Computed values

Crystal	Symmetry	System	Method	Remark	Result
adsorbate-free Pt (111) facet	-	Cl atom (bonded to 3 Pt of the surface) of the adsorbed product of the step TiCl4 → TiCl3* + Cl*, areal coverage of 0.94 per square nanometer	PBEsol ΔSCF on r2SCAN+rVV10 geometries	its lab check passed, but had no case like this; the program warned about the relaxation's electronic state; the product may have lower forms	Cl 2p3/2 binding energy (referenced to the Fermi level, calibrated to one measured line) 198.56 eV
outward F diffusion at Mo3Si(110) (Si-terminated)	-	weakest-bound of 7 F adatoms per supercell (10.3 atoms/nm²), from its preferred site 2.15 to 4.3 Å below the surface to its preferred subsurface site in the top 2.15 Å, others still adsorbed	r2SCAN+rVV10 + harmonic transition-state theory on rescaled rev-vdW-DF2 geometries and vibrations	not checked against measurements	common logarithm of the first-order rate constant (s⁻¹) at 200 °C 10.1; common logarithm of the first-order rate constant (s⁻¹) at 300 °C 10.6; common logarithm of the first-order rate constant (s⁻¹) at 400 °C 10.9
amorphous InZnO_x (In/Zn = 1/2)	-	Zn atom (bonded to 4 O; 3.33 Å from the defect) at interstitial H (charge +1; as a hydroxyl; nearest metals Zn at 2.2 Å, Zn at 2.5 Å, In at 2.6 Å, In at 2.6 Å and In at 2.8 Å)	HSE06 on r2SCAN geometries	such values missed their lab check; a learned potential made the glass	⁶⁷Zn quadrupolar coupling constant C_Q -8.8 MHz
amorphous In-Ga-Zn oxide (In:Ga:Zn = 2:3:1)	-	Ga atom (bonded to 4 O; 3.93 Å from the defect) at an O vacancy with one H 6.0 Å away (charge -1; as H on metal; the missing O was bonded to 1 In and 2 Ga; the metals nearest to the vacant site are In at 2.0 Å, Zn at 2.3 Å, Ga at 2.5 Å, Ga at 3.0 Å and In at 3.1 Å)	HSE06 on r2SCAN geometries	such values missed their lab check; a learned potential made the glass; it may ionize in a larger cell; metals trap two of the electrons, and in HSE06 such forms are almost never as stable as charge +1	⁷¹Ga C_Q 12.9 MHz
gas-phase silylation Hf(N(CH3)2)3Cp + SiH4 → Hf(N(CH3)2)3(SiH3) + CpH	-	-	transition-state theory with Eckart tunneling on ωB97M-V//ωB97X-D3(BJ)	not checked against measurements	log10 P_rxn (per collision, T = 100 °C, high-pressure limit) -39.3; log10 P_rxn (per collision, T = 200 °C, high-pressure limit) -31.9; log10 P_rxn (per collision, T = 300 °C, high-pressure limit) -27.0; log10 P_rxn (per collision, T = 400 °C, high-pressure limit) -23.6
rutile TiO2	-	Mo-for-Ti substitution (Mo(Ti)), net magnetization 2 μB (q = 0), 3 μB (q = -1), metastable geometry for q = 0	DD-r2SCAN	the carrier changes its orbital on the way; depends on the cell's size; such barriers missed their lab check, and real ones can be far lower	Marcus barrier height for electron trapping at the defect with charge 0 0.00 eV
the reaction CH3CH(CH3)OH* → CH3CH(CH2)OH* + H* on Ir(111) precovered with 2.9 CH2CHCH2 per nm²	-	1.03 nm² cell	harmonic transition-state theory on rev-vdW-DF2	this method missed its lab check on clean surfaces' barriers; the layer rearranges into a higher form than its reference, and a lower one may exist; any barrier to entering the layer is left out; may be too fast, as any rise to the separated fragments isn't counted	log10 of the reactive sticking coefficient at 300 °C, neglecting site blocking by the layer -6.5
α-cristobalite SiO2(101) with 4.9 single silanols per nm²	-	band of the antisymmetric deformation of CH3 bonded to N (11 modes per cell) at the reacting site after the step Mg-O-H* + Hf(NMe2)4 → Mg-O-Hf(NMe2)3* + HNMe2 (earlier: MgCp2 binds at O-H and loses Cp as CpH, then H2O replaces the grafted group's Cp with OH, releasing CpH), 1.6 nm² cell	r2SCAN+rVV10	such values missed their lab check in r2SCAN+rVV10; the product may have lower forms	intensity-weighted harmonic frequency ΣI_iω_i/ΣI_i 1483 cm-1; harmonic vibrational frequency upon H-to-D isotopic substitution 1066 cm-1
the reaction Rh(CH2CHCHCH2)(Cp)* → Rh(cyclo[CCHCHCHCH])(CH2CHCHCH2)* + H* on Rh(111) precovered with 1.9 (Cp) per nm²	-	1.57 nm² cell	RPBE//rev-vdW-DF2	an adsorbate's ring lies on the surface, and has nearly left its metal; an adsorbed state may be short-lived; the reactant is unbound in this method, so this means little	E_a from the adsorbed reactant 0.64 eV
NiSi (nickel silicide)	Pnma	Pt-O complex (substitutional Pt and off-center substitutional O on two Ni sites), MnP structure type, 96-site cell, separated by 2.84 Å (2.65 Å between the unrelaxed lattice sites), 1 common host neighbour(s), O with 3 Si neighbours	RPBE on rescaled r2SCAN geometries	not checked against measurements; may include binding to the vacancy beside O; the interaction reaches far, so further shells and periodic images may matter	binding energy (positive for attraction) 0.087 eV
single Co adatom on Co(0001) with a 3:1 Co:Sb mixed surface layer	-	-	RPBE	the adatom is metastable, as it's lower once it enters or rearranges the surface; the added element's arrangement is assumed	ΔE for adatom–surface atom exchange -1.425 eV
cation-codoped polar orthorhombic HfO2 containing Y (6.25% of cation sites) and Mo (3.12% of cation sites)	-	mechanically free, single Hf29Y2MoO64 SQS, monodomain, long axis as 1, polarization as 3, sign of P taken from the fluorite reference	PBEsol	not checked against measurements	d33 -2.1 pm/V; d31 -3.7 pm/V; d32 -2.1 pm/V; d15 -2.8 pm/V; d24 8.3 pm/V; clamped-film piezoelectric coefficient d33,f along c -3.86 pm/V
homogeneous gas reaction GeCl4 + SiHCl → GeCl3SiHCl2 (bond insertion)	-	-	ωB97X-D3(BJ)	-	Ge–Cl distance in the product (broken bond) 3.53 Å; BO_Mayer(Ge–Cl) of the broken bond in the product 0.00; new Ge–Si bond length in the product 2.36 Å; MBO(Ge–Si) for the new bond in the product 0.84; new Si–Cl bond length in the product 2.03 Å; MBO(Si–Cl) for the new bond in the product 1.22
the reaction Ru(C6H6)(chd)* → Ru(chd)* + C6H6* on Al/Ru-terminated RuAl(110)	-	chd: 1,3-cyclohexadiene	optB88-vdW//rev-vdW-DF2	this method puts whole depositions too far uphill	surface reaction energy ΔE, each adsorbate in its own cell -2.08 eV
HI(a) → H(a) + I(a) on the Ru(0001) surface predosed with oxygen to a coverage of 11.8 atoms/nm²	-	1.02 nm² surface supercell	RPBE//rev-vdW-DF2	not checked against measurements	surface reaction energy ΔE, each adsorbate in its own cell -0.61 eV
In_Hf near the a-HfO2/a-In3GaZn2O8 interface	-	a-HfO2 side, 0.7 Å from interface 2, site with 8 O nearest neighbors	HISS	one site in one model; includes a wider rearrangement of the stack; involves a charge at which the stack's own anions bond to each other; the same calculation in HSE06 missed its lab check	thermodynamic transition level ε(+1/-1) relative to the valence band maximum of amorphous In3GaZn2O8 1.54 eV
the reaction N2H4* → NH2NH* + H* on Mo(110) precovered with 2.3 (EtCp) per nm²	-	1.75 nm² cell	harmonic transition-state theory on optB88-vdW//rev-vdW-DF2	the same calculation in rev-vdW-DF2 missed its lab check on clean surfaces' barriers; any barrier to entering the layer is left out	log10 of the reactive sticking coefficient at 300 °C, neglecting site blocking by the layer -0.2
shorted metal-ferroelectric-metal structure of Pca2_1 HfO2(001) with Ti-terminated TiN(111) as top and bottom electrodes	-	8 cation planes thick, rock-salt TiN strained to fit the film, abrupt single-domain model, polarization counted from cubic fluorite, with 1/2 O removed for each outermost cation at its top interface, at the top electrode	RPBE on r2SCAN+rVV10 geometries	the same calculation in r2SCAN+rVV10 missed its lab check; electrons in the film probably pin an interface's barrier; includes any change in the interface's bonding	ferroelectric modulation of the electron barrier height (polarisation away from minus towards the electrode) 0.80 eV
amorphous InZnO_x (In/Zn = 1/1)	-	H atom (neighbours Zn at 1.60 Å (which has 3 O), In at 2.02 Å (5 O); nearest O at 2.38 and 2.69 Å) at interstitial H (charge -1; as H on metal; nearest metals Zn at 1.6 Å, In at 2.0 Å, Zn at 2.4 Å, Zn at 2.7 Å and Zn at 3.1 Å)	HSE06 on r2SCAN geometries	such values missed their lab check, which had only other elements; a learned potential made the glass; usually not the lowest form at this charge; includes a lasting rearrangement of the glass	quadrupolar coupling C_Q(²H) 0.059 MHz; asymmetry parameter η of the electric field gradient tensor 0.27
transition state of the gas-phase abstraction Pt(CH3)2(cod) + NH2 → Pt(CH2)(CH3)(cod) + NH3	-	doublet path; cod: 1,5-cyclooctadiene	ωB97X-D3(BJ)	-	imaginary frequency magnitude 1610 cm-1; net charge of the first reactant fragment from Hirshfeld population analysis 0.09 e; total spin population on the atoms of the first reactant 0.45
bare zinc-blende ZnS(110)	-	etch step *Zn + *SH + HCl(g) → *Zn-Cl + H2S(g) (HCl turning SH into H2S; once the site has reacted with 1 HCl), 1.22 nm² cell	r2SCAN+rVV10	-	interatomic Zn-Cl distance in the activated complex (bond made by the reaction) 2.30 Å; interatomic S-H distance in the activated complex (bond made by the reaction) 1.52 Å; interatomic Cl-H distance in the activated complex (bond cleaved by the reaction) 1.71 Å; S–Zn separation at the saddle point (shortest of 3 bonds broken in the reaction) 2.44 Å; S–Zn separation at the saddle point (longest of 3 bonds broken in the reaction) 3.60 Å; lower bound on the magnitude of the transition-state imaginary frequency 57 cm-1
aqueous oxidation of the Si-H bond of Si-H on the dimer of a nine-atom cage cut from Si(100) and capped with H (a cluster model of silicon) by peracetic acid	-	one-step oxidation, [etchant] = 1 M, 3 extra explicit H2O	r2SCAN-D4/SMD//B3LYP-D4	this method missed its lab check; another saddle is lower in this method	effective activation Gibbs energy at 25 °C (maximum rise above the lowest preceding minimum, reactants included) 86.0 kJ mol⁻¹; log10(k_Eyring/s⁻¹) per bond at 25 °C with 1 mol/L etchant -2.3
amorphous In-Ga-Zn oxide (In:Ga:Zn = 2:1:2)	-	O atom (bonded to 3 In and 1 Zn; 3.21 Å from the defect) (the higher in coupling of 2 such) at an O vacancy with one H 2.2 Å away (charge -1; as H on metal; the missing O was bonded to 2 In and 1 Zn; the metals nearest to the vacant site are Zn at 1.7 Å, In at 2.0 Å, In at 2.4 Å, Zn at 2.9 Å and Ga at 3.5 Å)	HSE06 on r2SCAN geometries	such values missed their lab check; a learned potential made the glass; metals trap two of the electrons, and in HSE06 such forms are almost never as stable as charge +1	¹⁷O quadrupole coupling constant (C_Q) 2.80 MHz
wurtzite GaN	P63mc	Li on Ga's site next to Mg on Ga's site, net spin 2 μB at charge -1 and 1 μB at charge -2	DD-r2SCAN	the pair isn't bound at some charges; such values missed their lab check	vertical emission energy for recombination of a conduction band electron with the defect in charge state -1 1.61 eV; Franck-Condon photoionization energy for hole release from charge -1 2.08 eV